DFT results

Formula & Case & Functional & Remark & Result \\
\hline
initially bare Ag(100), after adsorbing 12.0 F per nm² & reaction 1/2 F2(g) → F(surface), 1.33 nm² cell & rev-vdW-DF2//r²SCAN+rVV10 & r2SCAN+rVV10 missed its lab check; a rebuilt layer, which a real surface needn't reach & average reaction energy from zero to this coverage -2.35 eV; mean reaction energy between 9.0 nm⁻² and this coverage -2.06 eV \\
H-terminated Ge(111) surface, one H atop each top Ge atom, after Br substitution of 0.8 H nm⁻² & reaction H(surface) + 1/2 Br2(g) → Br(surface) + 1/2 H2(g), 1.25 nm² cell & r²SCAN+rVV10 & this method missed its lab check on metals & average reaction energy from zero to this coverage -1.46 eV \\
Br-for-H exchanged 4H-SiC(0001) (3.1 per nm²) starting from one H on every top Si & reaction H(surface) + 1/2 Br2(g) → Br(surface) + 1/2 H2(g), 0.98 nm² cell & HSE06//r²SCAN+rVV10 & r2SCAN+rVV10 missed its lab check on metals; on the hexagonally stacked one of this polytype's two terraces & average reaction energy from zero to this coverage -1.22 eV \\
Br-covered InP(110) at a coverage of 4.1 Br atoms/nm², starting from the clean surface & reaction 1/2 Br2(g) → Br(surface), 1.47 nm² cell & r²SCAN+rVV10 & this method missed its lab check on metals; a rebuilt layer, which a real surface needn't reach & average reaction energy from zero to this coverage -1.81 eV; mean reaction energy between 2.7 nm⁻² and this coverage -1.80 eV \\
initially bare Rh(111), after adsorbing 5.4 Br per nm² & reaction HBr(g) → Br(surface) + 1/2 H2(g), 0.75 nm² cell & RPBE//r²SCAN+rVV10 & r2SCAN+rVV10 missed its lab check; r2SCAN+rVV10's magnetism here may be an artefact & average reaction energy from zero to this coverage -1.01 eV \\
F-covered GaAs(110) at a coverage of 1.5 F atoms/nm², starting from the clean surface & reaction 1/2 F2(g) → F(surface), 1.35 nm² cell & r²SCAN+rVV10 & this method missed its lab check on metals; a rebuilt layer, which a real surface needn't reach & average reaction energy from zero to this coverage -3.26 eV \\
I adsorbed on clean Ru(10-10), coverage 1.1 nm⁻² & reaction I(g) → I(surface), 0.92 nm² cell & RPBE//r²SCAN+rVV10 & r2SCAN+rVV10 missed its lab check; r2SCAN+rVV10's magnetism here may be an artefact & average reaction energy from zero to this coverage -2.90 eV \\
restructured a-SiO2 terminated by free OH after adsorption of 2.8 HCl molecules per nm² & reaction HCl(g) → HCl(surface, split or whole), 1.45 nm² cell & RPBE//r²SCAN+rVV10 & not checked against measurements; a rebuilt layer, which a real surface needn't reach; its edge-sharing tetrahedra may be unusually reactive; one patch of a glass that a learned potential made & average reaction energy from zero to this coverage -0.88 eV; mean reaction energy between 1.4 nm⁻² and this coverage -0.19 eV \\
F-substituted OH/Si(111) (one OH atop each outermost Si, 0.9 OH per nm² replaced) & reaction OH(surface) + HF(g) → F(surface) + H2O(g), 1.15 nm² cell & r²SCAN+rVV10 & this method missed its lab check on metals & average reaction energy from zero to this coverage -0.32 eV \\
β-Si3N4(10-10) surface with NH2 and NH densities of 4.5 and 4.5 per nm², after 1.5 HCl per nm² were adsorbed & reaction HCl(g) → HCl(surface, split or whole), 1.32 nm² cell & r²SCAN+rVV10 & not checked against measurements & average reaction energy from zero to this coverage -1.42 eV; mean reaction energy between 0.8 nm⁻² and this coverage -1.32 eV \\